First-principles data

Within HISS, an O vacancy with added 2 H near the interface of amorphous La2O3 on amorphous SiO2 (0.5 Å into the amorphous La2O3 from interface 1) (remark: one site in one model; the passivant doesn't stay bonded at the defect; includes a wider rearrangement of the stack; an unsure charge correction; the same calculation in HSE06 missed its lab check) is found to have a transition level above valence band of amorphous La2O3 (+4/+2) of 2.92 eV.